DFT results

AsSc3Te2 [No. 12] | PBEsol | volume 22.9 Å³/atom